elementary step Si2H6* → SiH3SiH2* + H* on tetragonal MoSi2(112) (Si termination) with (CH3)3CN pre-adsorbed at 2.4 per nm², 1.65 nm² cell / RPBE//rev-vdW-DF2 / E_a of the reverse step, with the products adsorbed apart as the reference 1.52 eV / TS energy vs. gas-phase reactant 1.53 eV
decomposition of surface-bound CHC to surface-bound C2 and H on Ru(0001) with 11.8 coadsorbed F atoms per nm², 1.02 nm² cell / RPBE//rev-vdW-DF2 (remark: the layer rearranges into a higher form than its reference, and a lower one may exist) / E_a of the reverse step, with the products adsorbed apart as the reference 0.69 eV
Mo(C6H6)2(a) → Mo(C6H6)(a) + C6H6(a) on oxygen-precovered molybdenum (110) at 11.4 O nm⁻², 1.75 nm² cell / r2SCAN+rVV10//rev-vdW-DF2 (remark: the same calculation in rev-vdW-DF2 missed its lab check on clean surfaces' barriers; the layer rearranges into a higher form than its reference, and a lower one may exist; the layer has a lower arrangement that the search missed; the path may rise further; only an estimate, as no saddle converged) / E_a of the reverse step, with the products adsorbed apart as the reference 1.77 eV
the reaction Si3H8* → SiH3SiH2* + SiH3* on Ru/Si-terminated CsCl-type RuSi(110) precovered with 3.1 PF3 per nm², 0.97 nm² cell / optB88-vdW//rev-vdW-DF2 (remark: the same calculation in rev-vdW-DF2 missed its lab check on clean surfaces' barriers; an adsorbate has partly split; the saddle has no imaginary mode on a rigid slab; the barrier may be too low, as DFT didn't follow the whole path) / E_a of the reverse step, with the products adsorbed apart as the reference 2.00 eV
the reaction SiH3Cl* → SiH3* + Cl* on Ni-terminated δ-Ni2Si(100) (axes b < a < c) precovered with 13.4 Si per nm², 1.05 nm² cell / r2SCAN+rVV10//rev-vdW-DF2 (remark: the same calculation in rev-vdW-DF2 missed its lab check on clean surfaces' barriers; the surface itself rearranges) / E_a of the reverse step, with the products adsorbed apart as the reference 2.45 eV
bond-breaking step HCOOH* → HCOO* + hydrogen adatom on iridium (211) with a preadsorbed CO density of 9.1 nm⁻², 1.09 nm² cell / RPBE//rev-vdW-DF2 / E_a of the reverse step, with the products adsorbed apart as the reference 0.93 eV / transition-state destabilisation relative to the clean surface, both energies referenced to the gas (positive = less stable) 1.51 eV
decomposition of surface-bound CH3OH to surface-bound CH2OH and H on Rh(111) with 11.9 coadsorbed F atoms per nm², 1.01 nm² cell / rev-vdW-DF2 (remark: this method missed its lab check on clean surfaces' barriers; includes a transfer of charge that depends on the cell, and is probably overstated; the barrier may be too high, as the path starts above the reactants' lowest state; only an estimate, as no saddle converged) / E_a of the reverse step, with the products adsorbed apart as the reference 1.16 eV
CoCl2* → CoCl* + Cl* on Al/Co-terminated CoAl(110) with 6.6 preadsorbed CH3 per nm², 0.91 nm² cell / optB88-vdW//rev-vdW-DF2 (remark: the same calculation in rev-vdW-DF2 missed its lab check on clean surfaces' barriers) / E_a of the reverse step, with the products adsorbed apart as the reference 0.77 eV / TS energy vs. gas-phase reactant -1.53 eV
Si2H6(ads) → 2 SiH3(ads) on NbSi2(10-12) (Si-terminated) with a preadsorbed Si coverage of 13.7 nm⁻², 1.53 nm² cell / RPBE//rev-vdW-DF2 (remark: the layer has a lower arrangement that the search missed) / E_a of the reverse step, with the products adsorbed apart as the reference 2.29 eV / TS energy vs. gas-phase reactant 1.44 eV
dissociation of adsorbed SiH3Cl into SiH2Cl* and H* on Si-terminated CoSi2(111) bearing 0.7 ⁱPr-DAD per nm², 1.49 nm² cell, iPr-dad: 1,4-diisopropyl-1,4-diazabutadiene / RPBE//rev-vdW-DF2 (remark: the saddle is mainly another motion than the bond's breaking; DFT didn't follow the whole path) / E_a of the reverse step, with the products adsorbed apart as the reference 1.25 eV / TS energy vs. gas-phase reactant 0.53 eV